crystal; case; functional; remark; log10 of the rate of crossing the barrier in s⁻¹ (from the gas at 1 Torr, per free site, 200 °C); log10 of the rate of crossing the barrier in s⁻¹ (from the gas at 1 Torr, per free site, 300 °C); log10 of the rate of crossing the barrier in s⁻¹ (from the gas at 1 Torr, per free site, 400 °C); log10 of the rate constant of crossing the barrier in s⁻¹ (from the adsorbed state, 100 °C); log10 of the rate constant of crossing the barrier in s⁻¹ (from the adsorbed state, 200 °C); log10 of the rate constant of crossing the barrier in s⁻¹ (from the adsorbed state, 300 °C)
α-cristobalite SiO2(101) with a single-silanol density of 4.9 nm⁻²; "reaction O-Y(MeCp)2* + H2O → O-Y(MeCp)(OH)* + MeCpH (co-reactant's ligand exchange; following O-H* + Y(MeCp)3 → O-Y(MeCp)2* + MeCpH; the grafted Y is bonded to one O and one OH of the surface), periodic cell with a 1.63 nm² cross section"; transition-state theory on rev-vdW-DF2//r2SCAN+rVV10; "r2SCAN+rVV10 missed its lab check on barriers; the products lie above the transition state"; 5.1; 4.6; 4.2; 4.3; 6.0; 7.0